Calculated properties

Within r2SCAN, tetragonal LaMgGa₂Al (space group I-4m2) is found to have an electronic density of states near the Fermi level (within about 0.2 eV) of 0.457 states/eV per atom, an isotropically averaged Drude plasma energy of 3.729 eV, an unscreened plasma energy in the basal plane of 3.396 eV, a c-axis unscreened plasma energy of 4.318 eV, a bulk resistivity × MFP, directional mean of 17.61 10⁻¹⁶ Ω m² and an in-plane ρ_0 × λ (⊥ c) of 22.50 10⁻¹⁶ Ω m².
tetragonal Cd₄SeTe₃ (space group I-42m) was studied in r2SCAN, where its E_f equals -0.6 eV/atom.
Within PET-OMAD-S+D3(BJ) (machine-learned potential), Ca4P2ClBr (space group P2/m) is found to have a volume of 24 A^3/atom.
Within PBEsol, TiPtAu (space group I4mm) is found to have a bulk modulus of 202 GPa.
tetragonal CsKTe (space group P4₂/mmc) was studied in MACE-MPA-0 (machine-learned potential), where its volume equals 53 A^3/atom.
rhombohedral GaAl₂Ge (space group R3m) was studied in r2SCAN, where its E_f equals 0.1 eV/atom.
Within rVV10, monoclinic At₂I (space group C2) is found to have a lowest optical phonon frequency at Γ (imaginary shown as negative) of 14.32 cm-1.
monoclinic Ba₂SrPbPt₂O₆ (space group Cm) (+1.6% biaxial strain in the (010) plane) was studied in B3PW91, where its calculated band-gap energy equals 2.2 eV.
monoclinic In₂Al₃As₄Sb (space group Cm) was studied in MACE-MPA-0 (machine-learned potential) (remark: without LO-TO splitting), where its top zone-centre optical mode equals 331 cm-1.
Within HSE06, orthorhombic Sb₂SiO₅ (space group Cmc2₁) (remark: doubtful: it relaxed to a cell whose proportions differ from the given one's by over 8%; without LO-TO splitting) is found to have a top zone-centre optical mode of 1040 cm-1.
tetragonal PtNi₅ (space group P4/mmm) (on the lattice of CoNi5) was studied in PBEsol (remark: without LO-TO splitting), where its top zone-centre optical mode equals 338 cm-1.
Within HSE06, trigonal NaLiMgS₂ (space group P3m1) is found to have a calculated minimum direct band gap of 3.992 eV.
orthorhombic CdZnSeTe (space group I2₁2₁2₁) was studied in LDA (remark: doubtful: it includes the strain energy of another functional's geometry), where its E_f equals -0.5 eV/atom.
Within PBEsol, trigonal Sr₃Li₂Mg₂P₄ (space group P-3m1) is found to have a bulk modulus of 52 GPa.
Ba2AgO4 (space group I4/mmm) was studied in r2SCAN+D4, where its electronic density of states near the Fermi level (within about 0.2 eV) equals 0.107 states/eV per atom.
tetragonal V₆Mn₄CoPd (space group I4/mmm) was studied in PET-OMat-S (machine-learned potential), where its S-wave velocity of the polycrystalline material equals 3.058 km/s and its Debye characteristic temperature from elastic data equals 441.8 K.